Simulation summary

## Sc2W5B7 (Cmcm)
DFT-r2SCAN results
mean atomic volume: 11 Å³/atom

## BiAlTeO6 (P-31c)
DFT-r2SCAN results
mean atomic volume: 12 Å³/atom